pseudomorphic Fe on Pd(100) by r2SCAN+rVV10 -> biaxial misfit strain (positive if stretched) (against its own bcc (100)) -3.6 %
Mo on Au(100) in pseudomorphic registry by r2SCAN+rVV10 -> biaxial misfit strain (positive if stretched) (against its own bcc (100)) -7.8 %, biaxial misfit strain (positive if stretched) (against fcc (100) at the same volume per atom) 3.5 %
pseudomorphic Rh on Ir(110) by r2SCAN+rVV10 -> biaxial misfit strain (positive if stretched) (against its own fcc (110)) 1.2 %
pseudomorphic ruthenium on a bare TiN (100) surface by r2SCAN+rVV10 -> biaxial misfit strain (positive if stretched) (against bcc (100) at the same volume per atom) -0.2 %
Au on Zn(0001) in pseudomorphic registry by r2SCAN+rVV10 -> biaxial misfit strain (positive if stretched) (against its own fcc (111)) -10.5 %
pseudomorphic Au on Ru(0001) by r2SCAN+rVV10 -> biaxial misfit strain (positive if stretched) (against its own fcc (111)) -7.0 %
pseudomorphic Au on Ag(111) by r2SCAN+rVV10 -> biaxial misfit strain (positive if stretched) (against its own fcc (111)) -0.6 %
pseudomorphic niobium on a bare TaC (100) surface by r2SCAN+rVV10 -> biaxial misfit strain (positive if stretched) (against its own bcc (100)) -4.4 %
vanadium film strained to the in-plane lattice constant of fcc Co(100) by r2SCAN+rVV10 -> biaxial misfit strain (positive if stretched) (against its own bcc (100)) -16.7 %, biaxial misfit strain (positive if stretched) (against fcc (100) at the same volume per atom) -6.5 %
Re on Mo(100) in pseudomorphic registry by r2SCAN+rVV10 -> biaxial misfit strain (positive if stretched) (against bcc (100) at the same volume per atom) 2.1 %
Nb on Mo(100) in pseudomorphic registry by r2SCAN+rVV10 -> biaxial misfit strain (positive if stretched) (against its own bcc (100)) -4.6 %
pseudomorphic Ni on bare WC(0001), ending in W by r2SCAN+rVV10 -> biaxial misfit strain (positive if stretched) (against its own fcc (111)) 18.6 %
W on Pt(110) in pseudomorphic registry by r2SCAN+rVV10 -> biaxial misfit strain (positive if stretched) (against fcc (110) at the same volume per atom) -1.4 %
pseudomorphic Co on Ni(110) by r2SCAN+rVV10 -> biaxial misfit strain (positive if stretched) (against fcc (110) at the same volume per atom) -0.4 %
pseudomorphic Zn on Ru(0001) by r2SCAN+rVV10 -> biaxial misfit strain (positive if stretched) (against its own hcp (0001)) 3.9 %, biaxial misfit strain (positive if stretched) (against fcc (111) at the same volume per atom) -0.8 %
pseudomorphic Pb on a MoS2 monolayer by r2SCAN+rVV10 -> biaxial misfit strain (positive if stretched) (against its own fcc (111)) -9.4 %
pseudomorphic Os on Mo(100) by r2SCAN+rVV10 -> biaxial misfit strain (positive if stretched) (against bcc (100) at the same volume per atom) 3.7 %
V on Rh(100) in pseudomorphic registry by r2SCAN+rVV10 -> biaxial misfit strain (positive if stretched) (against its own bcc (100)) -10.0 %, biaxial misfit strain (positive if stretched) (against fcc (100) at the same volume per atom) 1.1 %
Al on Pt(100) in pseudomorphic registry by r2SCAN+rVV10 -> biaxial misfit strain (positive if stretched) (against its own fcc (100)) -1.6 %
pseudomorphic Cu on monolayer h-BN by r2SCAN+rVV10 -> biaxial misfit strain (positive if stretched) (against its own fcc (111)) -0.7 %
Co on Ag(110) in pseudomorphic registry by r2SCAN+rVV10 -> biaxial misfit strain (positive if stretched) (against fcc (110) at the same volume per atom) 17.2 %
aluminum film strained to the in-plane lattice constant of bare, tantalum-terminated θ-TaN(0001) by r2SCAN+rVV10 -> biaxial misfit strain (positive if stretched) (against its own fcc (111)) 3.9 %
Ta on V(100) in pseudomorphic registry by r2SCAN+rVV10 -> biaxial misfit strain (positive if stretched) (against its own bcc (100)) -9.7 %, biaxial misfit strain (positive if stretched) (against fcc (100) at the same volume per atom) 1.4 %
pseudomorphic Cu on Pt(100) by r2SCAN+rVV10 -> biaxial misfit strain (positive if stretched) (against its own fcc (100)) 10.2 %, biaxial misfit strain (positive if stretched) (against bcc (100) at the same volume per atom) -1.8 %
Ru on Rh(111) in pseudomorphic registry by r2SCAN+rVV10 -> biaxial misfit strain (positive if stretched) (against its own hcp (0001)) -0.7 %
pseudomorphic Zn on bare TiN(111), ending in Ti by r2SCAN+rVV10 -> biaxial misfit strain (positive if stretched) (against its own hcp (0001)) 15.1 %, biaxial misfit strain (positive if stretched) (against fcc (111) at the same volume per atom) 9.8 %
pseudomorphic Au overlayer on TiN(111) with a complete O layer occupying the next N lattice sites by r2SCAN+rVV10 -> biaxial misfit strain (positive if stretched) (against its own fcc (111)) 3.0 %
pseudomorphic Au on Pt(110) by r2SCAN+rVV10 -> biaxial misfit strain (positive if stretched) (against its own fcc (110)) -4.3 %
pseudomorphic Ti on Hf(0001) by r2SCAN+rVV10 -> biaxial misfit strain (positive if stretched) (against its own hcp (0001)) 8.8 %
pseudomorphic Re on V(100) by r2SCAN+rVV10 -> biaxial misfit strain (positive if stretched) (against bcc (100) at the same volume per atom) -3.4 %
pseudomorphic ruthenium on a bare MgO (100) surface by r2SCAN+rVV10 -> biaxial misfit strain (positive if stretched) (against bcc (100) at the same volume per atom) -0.9 %
Ru on Co(0001) in pseudomorphic registry by r2SCAN+rVV10 -> biaxial misfit strain (positive if stretched) (against its own hcp (0001)) -8.6 %